{"compound": "the gas-phase ligand exchange Pt(CH3)2(cod) + Al(N(CH3)2)3 → Pt(N(CH3)2)(CH3)(cod) + Al(N(CH3)2)2(CH3)", "system": "cod: 1,5-cyclooctadiene", "method": "ωB97X-D3(BJ)", "r(Pt–C) of the reacting bond in the first reactant [Å]": 2.06, "Mayer bond index for the Pt-C bond that reacts in the first reactant": 0.93, "Hirshfeld charge of Pt in the first reactant [e]": 0.36, "d(Al–N) of the reacting bond in the second reactant [Å]": 1.78, "Mayer bond order of the reacting Al-N bond in the second reactant": 1.11, "Hirshfeld (stockholder) charge of aluminum in the second reactant [e]": 0.58}